Zn4TeBr6 (space group F-43m); DFT-r2SCAN; formation energy from the elements: -0.95 eV/atom
SrSn2GeSe4 (space group Cmmm); r2SCAN+rVV10; formation energy from the elements: -0.81 eV/atom
MoReBe4 (space group F-43m); DFT-r2SCAN; formation energy from the elements: -0.40 eV/atom
K2PtP2 (space group Cmcm); r2SCAN+rVV10; formation energy from the elements: -0.63 eV/atom
β-Ca2SiO4 (space group P21/c); DFT-r2SCAN; formation energy from the elements: -3.31 eV/atom [experiment: formation enthalpy = -3.4165 eV/atom (β)]
Li8BaAl (space group R-3m); DFT-r2SCAN; formation energy from the elements: 0.00 eV/atom
ordered SeBr1.5Cl1.5 (space group P-1); r2SCAN+D4; formation energy from the elements: -0.27 eV/atom
CsI2F3 (space group Cmcm); r2SCAN+rVV10; formation energy from the elements: -1.61 eV/atom